Computed values

Formula	System	Theory	Remark	Result
pseudomorphic Si0.5Ge0.5 on Si(001)	Ge atom (bonded to 1 Si at 2.41 Å and 2 Ge at 2.48 to 2.50 Å; 2.0 Å from the defect's centre; 6.1 Å into the Si0.5Ge0.5 from the interface) at a Si vacancy (charge -2; 4.9 Å into the Si0.5Ge0.5 from the interface) in a stack	r2SCAN ΔSCF on HSE06 geometries	atoms' shifts narrowly missed their lab check; one small model of the interface	ΔBE(Ge 2p) vs. the interior average of defect-free Si0.5Ge0.5 -1.13 eV
Ge	Ga(Ge)-Va(Ge), at the measured lattice, charge -1, atom: Ge with 3 Ge at 2.51 Å, 2.0 Å from the defect	PBEsol ΔSCF on r2SCAN geometries	such values missed their lab check; the ground state's spin is unsure; one k-point can split like atoms by about 0.3 eV; less sure, as charge may have moved towards the hole	Ge 2p core-level shift relative to the perfect crystal -0.83 eV